DFT results

Crystal & Symmetry & Case & Theory & Remark & Result \\
\hline
Si$_{2}$H$_{6}$(a) + F(a) → SiH$_{3}$SiH$_{2}$(a) + HF(a) step at the silicon-terminated (011) plane of the MnP-type phase of RhSi (indexed with b < a < c) & - & - & rev-vdW-DF2 & not checked against measurements; an adsorbate has partly split & reaction energy (each species adsorbed separately) 0.50 eV \\
Ge(100)-(2×1), with one H on each dimer atom & - & band of the bend of GeH bonded to three Ge (4 modes per cell) at the reacting site before the step Ge-H* + HfCl4 → Ge-HfCl3* + HCl, 1.3 nm² cell & PBEsol & not checked against measurements; rough, from few k-points & infrared intensity (per cell, summed over both in-plane directions) 2200 km/mol \\
rock-salt MgO & - & Ga$_{i}$ diffusion, path: the lowest for long-range travel, charge +1 & PBEsol & not checked against measurements & migration barrier 1.21 eV \\
Sc at the Σ11 (113)[1$\bar{1}$0] STGB in fcc Cu & - & sitting substitutionally on Cu positions, solute excess counted as 4.72 solute atoms per nm² & LAK + Landauer transport & the same calculation in r2SCAN missed its lab check on pure metals' clean boundaries; may not be converged & specific resistance added to the clean boundary's 0.456 fΩ m²; specific resistance 0.523 fΩ m²; mean electron reflection probability 37.2 %; Landauer conductance per area 0.7107 ×10¹⁵ S/m² \\
Ni diffusion along the Σ9 (221)[1-10] symmetric tilt grain boundary in fcc Ag & - & - & RPBE & the same calculation in r2SCAN missed its lab check & activation energy including any defect formation (along [1-10]) 0.64 eV; activation energy including any defect formation (along [11-4]) 0.95 eV \\
reaction Rh(acac)* + O* → Rh* + CH3C(O)2CHC(CH3)O* on Rh(211) & - & acac: acetylacetonate & harmonic transition-state theory on RPBE//rev-vdW-DF2 & - & log10 of the forward rate constant in s⁻¹ (200 °C, per site at unit coverages) -8.5; log10 of the forward rate constant in s⁻¹ (300 °C, per site at unit coverages) -4.8; log10 of the forward rate constant in s⁻¹ (400 °C, per site at unit coverages) -2.2; log10 of the backward rate constant in s⁻¹ (300 °C, per site at unit coverages) 10.0 \\
zinc-blende InAs & F$\bar{4}$3m & Li at an interstitial site, 1×10²⁰ cm⁻³ of defects in the +1 charge state, neglecting phonon-carrier scattering & r2SCAN + T-matrix and Boltzmann transport & this method missed its lab check on dopants that give free carriers; the defect's scattering is probably a little low; the host's gap nearly or wholly closes in this functional & lattice thermal conductivity at 300 K (free paths limited by boundaries to 20 nm) 2.91 W/(m K); lattice thermal conductivity at 300 K (free paths limited by boundaries to 100 nm) 6.30 W/(m K); lattice thermal conductivity at 300 K (free paths limited by boundaries to 1000 nm) 13.0 W/(m K) \\
beta-Si$_{3}$N$_{4}$ & - & Mg substituting for Si, charge 0, Cs symmetry, local vibrational mode: the 2nd highest of 6, mostly of atoms other than the defect's Mg & r2SCAN & may lie within the host's longitudinal optical band & share of the mode's kinetic energy (on an N 1.92 Å from the defect's Mg, the higher in share of 2 such) 0.46; share of the mode's kinetic energy (on an N 1.92 Å from the defect's Mg, the lower in share of 2 such) 0.30; share of the mode's kinetic energy (on a nearby Si, the highest in share of 4 such) 0.07; share of the mode's kinetic energy (on a nearby Si, the 2nd highest in share of 4 such) 0.04; share of the mode's kinetic energy (on a nearby Si, the 3rd highest in share of 4 such) 0.04; share of the mode's kinetic energy (on a nearby Si, the 4th highest in share of 4 such) 0.03 \\
dissociative ionization of gaseous VO$_{2}$(OH) by electron impact to give VO$_{2}$ + OH⁺ + 2 e⁻ & - & - & r2SCAN-D4//ωB97X-D3(BJ) & not checked against measurements & thermochemical threshold energy at 0 K 17.73 eV \\
orthorhombic HfZrO$_{4}$ & Cmmm & H substituting for O, occupying the 4g lattice site, which has 1 hafnium and 2 zirconium nearest neighbours at 2.10 Å on average & r2SCAN with HSE06 band edges + a polaron self-interaction correction & the carriers may be the host's own; this method missed its lab check on levels & zero phonon line (hole capture at charge 0) 4.48 eV; relaxation energy (hole capture at charge 0) 0.94 eV; mean phonon energy (hole capture at charge 0) 74 meV; lower bound on the Huang Rhys factor (hole capture at charge 0) 12.7; classical barrier to nonradiative capture (hole capture at charge 0) 3.34 eV; emission width at 300 K (hole capture at charge 0) 0.66 eV \\
pre-reaction complex of the gas-phase ligand exchange Ta(CH$_{3}$)$_{3}$Cl$_{2}$ + AlH$_{3}$ → TaH(CH$_{3}$)$_{3}$Cl + AlH$_{2}$Cl & - & singlet spin state & ωB97X-D3(BJ) & - & entropy at 298 K and 1 bar relative to the separated reactants -159.4 J/(mol K); Ta-Al distance (additional bond between the two reactants) 2.84 Å; Ta-Al Mayer bond order (additional bond between the two reactants) 0.34; C-Al distance (additional bond between the two reactants) 2.10 Å; C-Al Mayer bond order (additional bond between the two reactants) 0.60; total Hirshfeld charge on the first reactant's atoms 0.09 e \\
amorphous InGaZnO4 (cooled at 3 K/ps) & - & In atom (bonded to 6 O; 3.44 Å from the defect) at an O vacancy (charge 0; the missing O was bonded to 3 Ga; nearest metals Ga at 1.7 Å, Ga at 1.9 Å, Ga at 2.4 Å, Ga at 2.8 Å and Zn at 3.3 Å) & r2SCAN & such values missed their lab check, which had only other elements; a learned potential made the glass & quadrupole coupling C_Q of ¹¹⁵In 187 MHz; field-gradient asymmetry η 0.81 \\
Y5Ir3 & P63/mcm & r2SCAN structure & HSE06 + Boltzmann transport with a constant mean free path & the same calculation in r2SCAN missed its lab check; the structure isn't fully relaxed; the mean Hall coefficient's sign depends on the scattering that is assumed & ordinary weak-field Hall coefficient at 295 K (negative if electron-like) (field along a) -5.66 ×10⁻¹⁰ m³/C; ordinary weak-field Hall coefficient at 295 K (negative if electron-like) (field along c) 1.87 ×10⁻¹⁰ m³/C; ordinary weak-field Hall coefficient at 295 K (negative if electron-like) (averaged over directions) -3.15 ×10⁻¹⁰ m³/C \\
gaseous SnMe3I & - & name: iodotrimethyltin & binary-encounter-Bethe (BEB) theory on Hartree-Fock orbitals with an ωB97M-V threshold & not checked against measurements & total electron-impact ionization cross section at 70 eV 18.3 Å²; total electron-impact ionization cross section at 100 eV 17.1 Å²; total electron-impact ionization cross section at 200 eV 12.8 Å²; total electron-impact ionization cross section at 500 eV 7.19 Å²; total electron-impact ionization cross section at 1000 eV 4.28 Å² \\
F-covered amorphous HfO$_{2}$ (6.7 F atoms/nm²) & - & ligand transfer F* + SiCl4 → Cl* + SiFCl3, which hands Cl to a top Hf atom (originally bonded to 5 F and 1 O), 1.19 nm² slab cell & rev-vdW-DF2//r2SCAN+rVV10 & r2SCAN+rVV10 missed its lab check on barriers; one patch of a glass that a learned potential made; the surface is metastable, as it has a lower form & activation barrier (from the adsorbed state) 0.79 eV; transition-state energy (relative to the separated reactants) 0.30 eV; reverse barrier (from the adsorbed products) 0.68 eV; overall barrier (largest rise from any state to a later one, desorption included) 0.79 eV \\
wet-etch step in which HF in water breaks the Si-O bond of the SiO$_{2}$ cluster model Si(OSiH$_{3}$)(OH)$_{2}$-OSiH$_{3}$ & - & 1 further explicit water, etchant at 1 mol/L, associative path & PBE0-D3(BJ)/SMD//B3LYP-D4 & this method missed its lab check; the change with temperature is unreliable & log10 of the Eyring rate per bond in s⁻¹ (80 °C, 1 mol/L of etchant) -0.8 \\
tetragonal Pt$_{2}$Si & I4/mmm & randomly placed Pt atoms on Si sites, Si-site fraction 18%, overall site fraction 6.1/100, no phonons, direction-averaged & r2SCAN + Kubo-Greenwood on PBEsol geometries & not checked against measurements; spin-orbit coupling, which is left out, would probably raise it; even the perfect host changes shape in PBEsol, so it may not keep this structure; a cell changed shape, which a film might not allow & residual resistivity 110 μΩ cm; residual resistivity per defect concentration 18 μΩ cm per % of sites \\
bare C54-TiSi2(001) & - & reaction HfCl4 → HfCl3* + Cl* at a full inhibitor layer of trimethoxy(propyl)silane (bound by Si(nPr)(OMe)3 → SiC5H13O2* + CH3O*; 1.3 per nm²), 1.57 nm² cell, gas at 10 Pa & transition-state theory on r2SCAN+rVV10 & not checked against measurements; from a constrained structure, not a true saddle; the inhibitors move aside, over an unknown barrier; the slab has a lower form; with estimated vibrations & log10 of the net rate per site in s⁻¹, ignoring competing reactions (150 °C) 4.2; log10 of the net rate per site in s⁻¹, ignoring competing reactions (250 °C) 4.1; log10 of the net rate per site in s⁻¹, ignoring competing reactions (350 °C) 4.1 \\
alpha-quartz SiO2 & P3221 & Zr on Si's site, net spin 0 μB at charge 0 and 1 μB at charge -1 & HISS + one-dimensional multiphonon theory with HSE06 coupling & the same atoms are lower as another defect; such values missed their lab check badly, and real capture can be far faster & direct multiphonon capture cross-section at 300 K (electron capture at charge 0) 3.5e-16 cm² \\
Cp(ads) → cyclo[CCHCHCHCH](ads) + H(ads) on the Al-terminated (100) surface of RuAl & - & - & optB88-vdW//rev-vdW-DF2 & not checked against measurements & reaction energy (each species adsorbed separately) 0.32 eV \\
gas-phase reaction Ru(allyl)2(cod) + H2 → Ru(allyl)H(cod) + propene & - & cod: 1,5-cyclooctadiene & CCSD(T)//PBE0-D3(BJ) & not checked against measurements; oxidative addition wasn't searched & activation enthalpy at 298 K (one step, from separated reactants) 118.4 kJ/mol \\
a shorted capacitor of wurtzite GaN (0001) between N-ended MoN(0001) electrodes & - & 8 cation planes thick, NiAs-type MoN strained to fit the film, abrupt single-domain model, at the interface that the polarization points away from & r2SCAN+rVV10 & not checked against measurements; an electrode reconstructed & distance from the film's outermost cations to the electrode's first plane 2.06 Å; buckling of the electrode's first plane 0.19 Å; Bader charge of the nearer half of the electrode -1.78 e/nm²; mean Bader charge of the film's outermost N -1.02 e; greatest height of the film's N beyond its outermost cations 0.65 Å \\
organosilicate glass (SiCOH) with 25% of the bridging O atoms replaced by CH$_{2}$ (Si$_{32}$C$_{16}$O$_{48}$H$_{32}$ supercell) & - & reaction Si-O + H2 → Si-H + H-O of one molecule with one Si-O bond, one bond selected for low E$_{product}$, r = 1.62 Å, θ(Si–O–Si) = 162°, nearest neighbors of attacked Si: 4 O, of leaving O: 2 Si & r2SCAN+rVV10 & the glass is a bond-switching model & zero-point correction to the energy of the molecule beside the bond before it reacts (relative to the free gas and the empty glass) 0.05 eV; zero-point correction to the transition-state energy (relative to the free gas and the empty glass) 0.11 eV; zero-point correction to the reaction energy (from the free gas and the empty glass) 0.25 eV \\
polar orthorhombic (Pca21) HfO2 with Y on 6.25% of the cation sites and compensating vacancies on 1.56% of the O sites & - & (111) film at -3% biaxial strain, one quasi-random Hf30Y2O63 cell, single domain, axis 1 the long one and 3 along the polarization as counted from fluorite & r2SCAN+rVV10 & not checked against measurements & elastic constant C11 445 GPa; elastic constant C22 419 GPa; elastic constant C33 404 GPa; elastic constant C23 146 GPa; elastic constant C13 157 GPa; elastic constant C12 195 GPa \\
a stack of WSe2, MoSe2 and WSe2 (bottom to top) in AbA BcB AbA stacking & - & sites lettered from the bottom, anions in capitals, strained to a common lattice & LDA & not checked against measurements & spacing between the facing atomic planes of layers 1 and 2 (from the bottom) 3.056 Å; spacing between the facing atomic planes of layers 2 and 3 (from the bottom) 3.056 Å \\
hexagonal SiC & P6$_{3}$mc & single Shockley stacking fault (4,2) on (0001), 6H polytype, Zhdanov notation read towards the Si face, 2% biaxial tensile strain in the plane & LDA on r2SCAN geometries & not checked against measurements & fault energy 2.7 mJ/m² \\
the gas-phase dissociative electron attachment e⁻ + SiH3(vinyl) → SiH3 + C2H3⁻ & - & - & CCSD(T)//ωB97X-D3(BJ) & not checked against measurements & thermochemical threshold energy at 0 K 3.40 eV \\
wurtzite AlN & - & Na substituting for Al, defects of charge -2, no scattering by free electrons or holes, mean over crystal directions & r2SCAN + T-matrix and Boltzmann transport & this method missed its lab check on dopants that give free carriers; the defect's scattering is probably a little low & threshold defect concentration (lowering the lattice thermal conductivity at 300 K by 10%) 7.1e+18 cm⁻³; threshold defect concentration (lowering the lattice thermal conductivity at 300 K by 50%) 1.1e+20 cm⁻³ \\
wz-Al$_{0.75}$Sc$_{0.25}$N with a cation-site La concentration of 16.7% & - & zero stress, single Al$_{28}$Sc$_{12}$La$_{8}$N$_{48}$ SQS, monodomain state & r2SCAN+rVV10 & - & clamped-ion piezoelectric constant e33 -0.65 C/m²; internal-strain part of the piezoelectric constant e33 2.64 C/m²; clamped-ion elastic constant C33 332 GPa \\
Si & Fd-3m & intrinsic stacking fault on (111), under 2% tensile biaxial strain in the plane, repeated every 44 Å & TASK on r2SCAN geometries & not checked against measurements; a shift away from the gap comes only from the repetition & theoretical band gap narrowing -0.026 eV; valence band edge relative to the perfect crystal's -0.013 eV; conduction band edge relative to the perfect crystal's 0.013 eV \\
Ag(001)/P4mm-BaTiO$_{3}$(001)/Ag(001) junction in short circuit & - & 16 cation planes thick, ending in TiO2 below and BaO above, fcc Ag strained to fit the film, abrupt single-domain model, polarized toward the top interface, reached by spontaneous reversal from the opposite polarity, planes counted from the interface that the polarization points away from & r2SCAN+rVV10 & not checked against measurements & out-of-plane polar cation-anion offset in cation plane 13 0.13 Å; out-of-plane polar cation-anion offset in cation plane 14 0.12 Å; out-of-plane polar cation-anion offset in cation plane 15 0.12 Å; out-of-plane polar cation-anion offset in cation plane 16 0.14 Å \\
H-covered Si(001)-2×1, with one As atom just under the site & - & reaction H* + H* → H2(g) (recombinative desorption) at neighbouring atoms of two dimers in one row (Si-H and Si-H), in-plane supercell area 2.36 nm² & transition-state theory on HSE06-D3(BJ)//r2SCAN+rVV10 & r2SCAN+rVV10 missed its lab check on barriers; its electronic state is in doubt & log10 of the rate constant of crossing the barrier in s⁻¹ (400 °C) 1.8; log10 of the rate constant of crossing the barrier in s⁻¹ (600 °C) 4.5; log10 of the rate constant of crossing the barrier in s⁻¹ (800 °C) 6.2; log10 of the rate constant of crossing the barrier in s⁻¹ (1000 °C) 7.3 \\